Computed values

When the (100) surface of VCoGe (Pnma) (14.9 Å film) is calculated with HSE12s (remark: doubtful: it includes the strain energy of another functional's geometry), the surface energy is 2.03 J/m². When the (101) facet of MoIr (No. 123) (8.9 Å thick layer) is calculated with DFT (LDA), the work function is 5.28 eV.